| crystal | symmetry | method | small-sphere absorption in water over the 400–700 nm range [μm²/μm³] | small-sphere absorption in water over the 700–1350 nm range [μm²/μm³] |
|---|---|---|---|---|
| Zr5FeRh2 | Pbam | r2SCAN | 11 | 4.5 |
| SrYCu2 | P4/mmm | r2SCAN | 27 | 9.3 |
| Sn6Te3Se2S | C2/m | r²SCAN+rVV10 | 8.4 | 1.7 |
| Pd3Au3In | R-3m | r2SCAN | 22 | 4.7 |
| Ba2LaPd4Sn3 | P-4m2 | r2SCAN | 23 | 8.0 |
| La2Pd4Pt2Si | I4/mmm | r2SCAN | 16 | 5.5 |
| Tl5SbSe6 | C2/m | r²SCAN+rVV10 | 11 | 6.2 |
| Ta3V2Ru | P4/mmm | r2SCAN | 12 | 4.7 |
| ordered Mg0.5Zn0.5Au2Al | R-3m | r2SCAN | 8.2 | 2.7 |
| Nb2V3Si | P6_3/mmc | r2SCAN | 11 | 3.7 |
| Mg6Rh5Pd | Cmmm | r2SCAN | 24 | 6.4 |
| Pt7SnSb2 | I4/mmm | r2SCAN | 15 | 3.2 |